DFT results

| Compound | Symmetry | Functional | Result |
|---|---|---|---|
| rhombohedral Pd3Sr2Sb | R-3m | r²SCAN | modulus of rigidity 27.3 GPa; elastic modulus 73.5 GPa; lateral contraction ratio ν 0.35; density ρ 7.78 g/cc; bulk modulus under hydrostatic loading 78.9 GPa; universal elastic anisotropy (A_U) 0.64 |
| tetragonal Cs2SeBr4Cl2 | I4/mmm | r2SCAN+rVV10 | conduction-band density-of-states effective mass 1.2 m₀; N_C (300 K) 3.4e+19 per cm³; CB1–CB2 separation 1.04 eV; effective mass of a hole (m*_h) 1.3 m₀; density-of-states mass m_d* for holes 2.8 m₀; VB effective density of states at room temperature 1.2e+20 per cm³ |